Computed values

Q: What does PET-OMat-S+D3(BJ) (machine-learned potential) give for In2PAs (space group R3m)?
A: The formation energy from the elements is -0.2 eV/atom.

Task: estimate the MACE-MPA-0 (machine-learned potential) result for ZrTaSi$_2$ (space group Pmmm, orthorhombic) (remark: without LO-TO splitting).
Answer: highest Γ-point phonon frequency 351 cm^-1

Q: What does GFN1-xTB (tight binding) give for Al$_4$SbPAs$_2$ (space group Pm, monoclinic) (-3% biaxial strain in the (001) plane, other dimensions held)?
A: The lowest optical-branch frequency at the BZ center (negative for an imaginary mode) is -55.56 cm^-1.

Task: estimate the rev-vdW-DF2 result for B3N2Sb (space group C2/m).
Answer: average volume per atom 11 Å^3/atom